compound & symmetry & system & method & DOS within ~0.4 eV of E_F [states/eV per atom] \\
\hline
RhPt & P4/nmm, No. 129 & neutral rhodium vacancy, supercell of 32 atoms & DFT-PBEsol & 1.419 \\
CrRh8 & I4/mmm, No. 139 & - & hybrid DFT (HSE06) & 0.747 \\
Sc4Si3 & I-43d, No. 220 & substitutional germanium on the silicon site, 1 out of 12 & DFT (r2SCAN) & 0.458 \\
HfIn7Bi8 & C2, No. 5 & long dopant–dopant distance & hybrid DFT (HSE06) & 0.406 \\